1. CrTeS [P3m1], at 600 K: r2SCAN+rVV10 frequency below which heat is carried (50%) 43 cm-1, frequency below which heat is carried (90%) 82 cm-1
2. CuGaSeS [I212121], at 300 K: DFT-r2SCAN frequency below which heat is carried (50%) 35 cm-1, frequency below which heat is carried (90%) 63 cm-1
3. monoclinic Sn₂Zn₂Sb₃As [C2], evaluated at temperature T = 300 K: r2SCAN+rVV10 frequency below which heat is carried (50%) 32 cm-1, frequency below which heat is carried (90%) 76 cm-1
4. monoclinic Au₂NiGeO₄ [P2/m], evaluated at temperature T = 600 K: r2SCAN+U frequency below which heat is carried (50%) 68 cm-1, frequency below which heat is carried (90%) 239 cm-1